Formula & Case & Functional & Remark & Result \\
\hline
a-SiO$_2$ with 4.1 surface OH sites per nm² & band of the Si-O stretch of OH bonded to Si (mixed with the bend of OH bonded to Si; motion of the slab's own bonds; the highest in wavenumber of 3 such; one mode per cell) at the reacting site after the step O-SiHCl2* + H2O → O-SiHCl(OH)* + HCl (earlier: SiHCl3 binds at O-H and loses Cl as HCl), cell area 1.5 nm² & DFT (PBEsol) & such values missed their lab check in r2SCAN+rVV10; one small patch, and a learned potential made the glass; the product may have lower forms & harmonic normal-mode frequency 1031 cm^-1 \\
4H-SiC & nearest-neighbor Ga$_\text{Si}$–H$_\text{i}$ pair, 4H polytype, charge 0, C1 symmetry, local vibrational mode: the 2nd highest of 3, a bend or wag of H across its bond to C & HSE06 at r2SCAN's lattice & - & mode frequency (harmonic) 1332 cm^-1 \\